1. tetragonal Nb₄Ta₃N₇ in I4/mmm, tetragonal, I4/mmm order with 38% unlike pairs: WC (remark: doubtful: it includes the strain energy of another functional's geometry) energy relative to the I4/mmm order with 57% unlike pairs 8.439 meV/atom